Computed values

formula  symmetry  system  theory  remark  result
α-Al2O3 (0001), clean surface  -  etch step Cl2(g) → Cl (on 1 Al) + Cl (on 1 O), with the surface's O-Al formed (Cl2 breaking its Cl-Cl bond), cell area 1.37 nm²  transition-state theory on ωB97M-V//r2SCAN+rVV10  not checked against measurements  log10 of the rate of crossing the barrier in s⁻¹ (from the gas at 1 Torr, per free site, 25 °C) 0.4; log10 of the rate of crossing the barrier in s⁻¹ (from the gas at 1 Torr, per free site, 250 °C) 1.1; log10 of the rate of crossing the barrier in s⁻¹ (from the gas at 1 Torr, per free site, 600 °C) 1.7; log10 of the rate constant of crossing the barrier in s⁻¹ (from the adsorbed state, 25 °C) 5.1; log10 of the rate constant of crossing the barrier in s⁻¹ (from the adsorbed state, 250 °C) 8.2; log10 of the rate constant of crossing the barrier in s⁻¹ (from the adsorbed state, 600 °C) 9.9
reaction Hf(N(CH3)2)3(Cp)* + H* → Hf(N(CH3)2)3* + CpH* on Hf/N-terminated HfN(100)  -  -  optB88-vdW//rev-vdW-DF2  this method puts whole depositions too far uphill  reaction energy (each species adsorbed separately) -0.34 eV
(0001)-oriented wurtzite AlN between shorted (111)-oriented platinum electrodes  -  8 cation planes thick, fcc Pt strained to fit the film, abrupt single-domain model, with 1 N added for each outermost cation at its top interface  PBEsol on r2SCAN+rVV10 geometries  not checked against measurements; an electrode reconstructed; such voltages were far off in lab checks, mostly with the wrong sign  built-in voltage (top electron barrier minus bottom, at zero displacement field) -0.29 V
wurtzite GaN  P63mc  Ca on Ga's site next to Si on Ga's site, in its lowest form at each charge  hybrid DFT (HSE06)  not checked against measurements  lowest principal value of the elastic dipole (positive if it expands the crystal) (charge 0) 2.8 eV; middle principal value of the elastic dipole (positive if it expands the crystal) (charge 0) 6.4 eV; highest principal value of the elastic dipole (positive if it expands the crystal) (charge 0) 10.3 eV
(100)-oriented AgCl surface  -  reaction Ag* + Cl* + CH3OH(g) → Ag(OCH3)* + HCl(g) at a top Ag atom (originally bonded to 4 Cl), cell area 1.81 nm²  HSE06-D3(BJ)//r2SCAN+rVV10  not checked against measurements; the whole slab distorted, so it may not be the real surface  reaction energy of the ligand's uptake 1.60 eV
one Cr atom on free-standing monolayer 1H-MoSe2 with two neighbouring empty Se columns  -  at the transition state for passing through  r2SCAN+rVV10  -  distance from the sheet's mid-plane 0.00 Å; net spin moment 2 μB; shortest Cr-Se distance 2.76 Å
Ru(CH2CHCHCH2)(CO)3(ads) → Ru(CH2CHCHCH)(CO)3(ads) + H(ads) on Ru(0001) at a CO precoverage of 7.5 nm⁻²  -  A = 1.59 nm²  r2SCAN+rVV10//rev-vdW-DF2  the same calculation in rev-vdW-DF2 missed its lab check on clean surfaces' barriers  activation barrier from the adsorbed reactant 0.91 eV; energy of the transition state relative to the gas-phase reactant -2.82 eV
4H-SiC  -  nearest-neighbor B(C)–H(i) pair, quasi-cubic C site, spin moment 1 μB in charge state -1 and 0 μB in charge state -2  HISS  one charge is never the lowest (negative U); the pair isn't bound at some charges; such values missed their lab check  relaxation energy (charge -1, from the geometry of charge -2) 1.08 eV
substitutional Sn on one Al site 5.7 Å below the Al-terminated NiAl(100) surface  -  -  BEEF-vdW on rescaled rev-vdW-DF2 geometries  the same calculation in rev-vdW-DF2 missed its lab check on pure metals; the clean slab may be magnetic  substitution energy (Sn taken from solid α-Sn, Al returned to solid Al) 1.77 eV
amorphous oxide with a metal composition of In:Ga:Zn = 1:3:2  -  O atom (bonded to 2 Ga and 1 Zn; 3.87 Å from the defect) at an O vacancy (charge 0; the missing O was bonded to 2 Ga and 1 Zn; nearest metals Ga at 1.5 Å, Ga at 1.6 Å, Zn at 1.9 Å, Ga at 3.5 Å and Zn at 3.5 Å)  HSE06 on r2SCAN geometries  such values missed their lab check; a learned potential made the glass  quadrupole coupling C_Q of ¹⁷O 5.88 MHz
amorphous gallium zinc oxide (Ga:Zn = 1:2 in atomic ratio) with interstitial oxygen  -  at a site where it rests at charge 0 as a peroxide ion, with O bonded to Ga at 1.97 Å, Zn at 2.29 Å, and O bonded to Zn at 2.05 Å, Ga at 2.11 Å, Zn at 2.21 Å  HSE06 (relaxed in HSE06)  a learned potential made the glass; not checked against measurements, and a related check on crystals missed; one site in one model  effective correlation energy U -0.67 eV
interstitial H near the interface of SiO2 on the polar faces of Al0.25Ga0.75N  -  1.5 Å into the amorphous SiO2 from interface 1, the metal face, (0001), of Al0.25Ga0.75N against SiO2, bonded to 1 O at charge +1, bonded to 1 Ga at charge -1  hybrid DFT (HSE06)  one site in one model; this method missed its lab check  transition level above valence band of Al0.25Ga0.75N (+1/-1) 2.55 eV; transition level below conduction band of Al0.25Ga0.75N (+1/-1) 1.17 eV; transition level above valence band of amorphous SiO2 (+1/-1) 3.54 eV; transition level below conduction band of amorphous SiO2 (+1/-1) 3.93 eV
clean Mo(110) surface  -  surface Mo atom (bonded to 10 Mo, and to 2 C of the adsorbate; 0.2 Å above the adsorbate-free surface's top heavy atom) beside intact adsorbed HfCp(NMe2)3, areal coverage of 0.89 per square nanometer  PBEsol ΔSCF on r2SCAN+rVV10 geometries  its lab check passed, but had no case like this; partly dissociated, with a bond stretched by over 18%  core-level Mo 3d5/2 binding energy (from the Fermi level, calibrated to one measured line) 227.95 eV; core-level Mo 3d5/2 binding-energy shift (relative to the substrate's own line) 0.06 eV
monoclinic HfO2  P21/c  interstitial W, net spin 0 μB at charge +2 and 1 μB at charge +1  hybrid DFT (HSE06)  other motions may carry the capture; the host also self-traps holes; such barriers missed their lab check, and real ones can be far lower  Marcus capture barrier (hole capture at charge +1) 1.21 eV
amorphous oxide with a metal composition of In:Ga:Zn = 1:4:1  -  Ga atom (with a share of the trapped electrons; neighbours O at 1.92, 1.93, 2.11 and 2.11 Å; nearest metal Ga at 2.48 Å; 2.54 Å from the defect) at an O vacancy holding one H (charge -1; as H on metal; the missing O was bonded to 1 In and 3 Ga; nearest metals Ga at 1.8 Å, Ga at 2.0 Å, In at 2.5 Å, Ga at 2.5 Å and Ga at 3.1 Å)  LAK on r2SCAN geometries  such values missed their lab check; a learned potential made the glass; metals trap two of the electrons, and in HSE06 such forms are almost never as stable as charge +1  quadrupole coupling C_Q of ⁷¹Ga -29.7 MHz; field-gradient asymmetry η 0.19
β-Si3N4  -  Hg(Si), charge -3, spin 1/2, about Cs symmetry, nucleus: N with 3 Si at 1.74 to 1.76 Å, 3.15 Å from the atom with the most spin  PBEsol on HSE06 geometries  this charge is never the stable one  isotropic ¹⁴N hyperfine coupling a 4.74 MHz; axial ¹⁴N hyperfine coupling b (A∥ = a + 2b) 1.93 MHz; quadrupole coupling eQVzz/h of ¹⁴N -2.30 MHz; net spin on the atom (in its Voronoi cell) 0.049 electrons
SiO2 (amorphous, surface OH: 4.1 nm⁻²)  -  band of the antisymmetric Si-C stretch of CH3 bonded to Si (mixed with the rock of CH3 bonded to Si; skeletal bend at Si bonded to two C, N and O; one mode per cell) at the reacting site after the step O-H* + SiMe3(NEt2) → O-SiMe2(NEt2)* + CH4, simulation cell of 1.5 nm²  rev-vdW-DF2  one small patch, and a learned potential made the glass; the product may have lower forms  mean length of the stretching bonds 1.866 Å
Ga(OH)2(H2O)-PH2 + HO2⁻ reaction in aqueous solution (Ga–P bond oxidation, GaP cluster model)  -  3 additional explicit water molecules, 1 M etchant, stepwise oxidation  ωB97M-V/SMD//B3LYP-D4  this method missed its lab check; probably too high, as this functional overestimates saddles with a long O-O bond; includes the metal's uptake of water; the metal may hold too few waters  electronic energy of the first transition state relative to the separated reactants (P-O forms, O-O breaks and 2 H transfers) 8.1 kJ/mol
the reaction SiH3CH3* → SiH2CH3* + H* on Si-terminated Mo3Si(110) precovered with 17.7 F per nm²  -  1.35 nm² cell  harmonic transition-state theory on r2SCAN+rVV10//rev-vdW-DF2  the same calculation in rev-vdW-DF2 missed its lab check on clean surfaces' barriers; the surface itself rearranges; the layer rearranges into a higher form than its reference, and a lower one may exist  log10 of the forward rate constant in s⁻¹ (200 °C) -20.4; log10 of the forward rate constant in s⁻¹ (300 °C) -14.9; log10 of the forward rate constant in s⁻¹ (400 °C) -11.0; log10 of the reaction probability per collision from the gas (300 °C, if the layer doesn't block it) -27.7
ferroelectric LiNbO3  -  Pd(Nb)  DD-RSH-CAM  less sure for a partly filled d or f shell; a charge may not be stable  transition level above valence band (+2/+1) 2.20 eV; transition level below conduction band (+2/+1) 3.99 eV; transition level above valence band (+1/0) 2.29 eV; transition level below conduction band (+1/0) 3.91 eV; transition level above valence band (0/-1) 2.38 eV; transition level below conduction band (0/-1) 3.81 eV
Sb at the Cu(111)/bcc Ta(110) coincidence interface  -  area per solute 0.78 nm², surface cell ratio 14:10, relative rotation 10.2°, residual Ta strain 3.1% / -2.7%  RPBE  the same calculation in r2SCAN missed its lab check; an idealized interface, with no sites tried inside the Ta; the conductor would break within itself first  Rice-Wang change in the work of separation per solute atom (negative if embrittling) (solute on the Ta fracture surface) -1.71 eV
planar-constrained layered hexagonal phase of Al0.75Sc0.25N with 8.33% of the cations replaced by Be and 8.33% of the anions by O  -  zero pressure, one Al32Sc12Be4N44O4 SQS  DFT (LDA)  not checked against measurements  lattice constant a 3.332 Å; lattice constant c 4.245 Å
hydrogenated a-SiC containing 42 atom % H (Si40C44H60 supercell)  -  reaction Si-C + HBr → Si-Br + H-C of one molecule with one Si-C bond, attack at Si in 4-fold C coordination, breaking a typical 1.88 Å bond to C, which has 2 H and 2 Si nearest neighbors and bond angles of 107°, 108° and 111° with that bond  r2SCAN on r2SCAN+rVV10 geometries  barely checked against measurements; the glass is a bond-switching model; probably about 0.2 eV too low, to judge by coupled cluster on molecules; a higher saddle may lie on the way  transition-state energy (relative to the free gas and the empty glass) 2.38 eV; activation barrier (from the molecule's lowest state beside the bond) 2.34 eV
amorphous indium gallium oxide with an atomic In:Ga ratio of 1:5  -  Ga atom (bonded to 4 O; to 5 O without the defect; 2.20 Å from the defect) at an O vacancy (charge +2; the missing O was bonded to 4 Ga; nearest metals Ga at 2.2 Å, Ga at 2.3 Å, Ga at 3.1 Å, Ga at 3.1 Å and Ga at 3.1 Å)  DFT (r2SCAN)  not checked against measurements; a learned potential made the glass; includes a lasting rearrangement of the glass; without the cell's charged background, about 0.2 eV higher per unit of positive charge; with the core hole its sign may differ  initial-state Ga 1s binding-energy shift (relative to its element's mean in the defect-free film) 0.15 eV; initial-state Ga 1s binding-energy shift (relative to the same atom without the defect) 0.20 eV